Calculated properties

gas-phase reaction Al(NCO)3 → Al(NCO)2 + NCO by a collision-limit estimate on ωB97M-V//PBE0-D3(BJ) (remark: not checked against measurements) -> log10 of an upper bound on the high-pressure rate constant in s⁻¹ (200 °C) -38.7, log10 of an upper bound on the high-pressure rate constant in s⁻¹ (300 °C) -28.6, log10 of an upper bound on the high-pressure rate constant in s⁻¹ (400 °C) -21.5
gas-phase reaction PH2(SMe) → PH2 + SMe by a collision-limit estimate on PBE0-D3(BJ) (remark: not checked against measurements) -> log10 of an upper bound on the high-pressure rate constant in s⁻¹ (200 °C) -11.1, log10 of an upper bound on the high-pressure rate constant in s⁻¹ (300 °C) -6.1, log10 of an upper bound on the high-pressure rate constant in s⁻¹ (400 °C) -2.5
gas-phase reaction SiBr(OMe)3 → SiBr(OMe)2 + OMe by a collision-limit estimate on ωB97M(2)//PBE0-D3(BJ) (remark: not checked against measurements) -> log10 of an upper bound on the high-pressure rate constant in s⁻¹ (200 °C) -36.3, log10 of an upper bound on the high-pressure rate constant in s⁻¹ (300 °C) -26.5, log10 of an upper bound on the high-pressure rate constant in s⁻¹ (400 °C) -19.7
gas-phase reaction Rh(acac)(C4H6) → Rh(acac) + butadiene, C4H6: butadiene, acac: acetylacetonato by a collision-limit estimate on PBE0-D3(BJ) (remark: not checked against measurements; a ground state's spin is unsure) -> log10 of an upper bound on the high-pressure rate constant in s⁻¹ (200 °C) -13.6, log10 of an upper bound on the high-pressure rate constant in s⁻¹ (300 °C) -7.7, log10 of an upper bound on the high-pressure rate constant in s⁻¹ (400 °C) -3.6
gas-phase reaction In(CH2Ph)Cl2 → InCl2 + CH2Ph by a collision-limit estimate on CCSD(T)//PBE0-D3(BJ) (remark: not checked against measurements) -> log10 of an upper bound on the high-pressure rate constant in s⁻¹ (200 °C) -4.5, log10 of an upper bound on the high-pressure rate constant in s⁻¹ (300 °C) -0.3, log10 of an upper bound on the high-pressure rate constant in s⁻¹ (400 °C) 2.7
the gas-phase reaction LaCp3(C2H4) → LaCp3 + C2H4 by a collision-limit estimate on r²SCAN-D4//PBE0-D3(BJ) (remark: not checked against measurements) -> log10 of an upper bound on the high-pressure rate constant in s⁻¹ (200 °C) 12.9
gas-phase reaction Ti(SiH3)(OMe)3 → Ti(SiH3)(OMe)2 + OMe by a collision-limit estimate on CCSD(T)//PBE0-D3(BJ) (remark: not checked against measurements) -> log10 of an upper bound on the high-pressure rate constant in s⁻¹ (200 °C) -28.9, log10 of an upper bound on the high-pressure rate constant in s⁻¹ (300 °C) -20.4, log10 of an upper bound on the high-pressure rate constant in s⁻¹ (400 °C) -14.3
gas-phase reaction SnH2(PMe3) → SnH2 + PMe3 by a collision-limit estimate on PBE0-D3(BJ) (remark: not checked against measurements) -> log10 of an upper bound on the high-pressure rate constant in s⁻¹ (200 °C) 2.8, log10 of an upper bound on the high-pressure rate constant in s⁻¹ (300 °C) 5.3, log10 of an upper bound on the high-pressure rate constant in s⁻¹ (400 °C) 7.0
the gas-phase reaction MnCp(CO)2(py) → MnCp(CO)2 + pyridine, py: pyridine by a collision-limit estimate on PBE0-D3(BJ) (remark: not checked against measurements; a ground state's spin is unsure) -> log10 of an upper bound on the high-pressure rate constant in s⁻¹ (200 °C) 7.9, log10 of an upper bound on the high-pressure rate constant in s⁻¹ (300 °C) 10.1, log10 of an upper bound on the high-pressure rate constant in s⁻¹ (400 °C) 11.7
gas-phase reaction [Ta(OH)5]2 → 2 Ta(OH)5 by a collision-limit estimate on r²SCAN-D4//PBE0-D3(BJ) (remark: not checked against measurements) -> log10 of an upper bound on the high-pressure rate constant in s⁻¹ (200 °C) 5.9, log10 of an upper bound on the high-pressure rate constant in s⁻¹ (300 °C) 8.6, log10 of an upper bound on the high-pressure rate constant in s⁻¹ (400 °C) 10.5
gas-phase reaction FeBr → Fe + Br by a collision-limit estimate on CCSD(T)//PBE0-D3(BJ) (remark: not checked against measurements; a ground state's spin is unsure; a large T1 diagnostic) -> log10 of an upper bound on the high-pressure rate constant in s⁻¹ (200 °C) -11.2, log10 of an upper bound on the high-pressure rate constant in s⁻¹ (300 °C) -6.7, log10 of an upper bound on the high-pressure rate constant in s⁻¹ (400 °C) -3.5
gas-phase reaction PI2 → PI + I by a collision-limit estimate on CCSD(T)//PBE0-D3(BJ) (remark: not checked against measurements) -> log10 of an upper bound on the high-pressure rate constant in s⁻¹ (200 °C) -5.4, log10 of an upper bound on the high-pressure rate constant in s⁻¹ (300 °C) -1.7, log10 of an upper bound on the high-pressure rate constant in s⁻¹ (400 °C) 0.8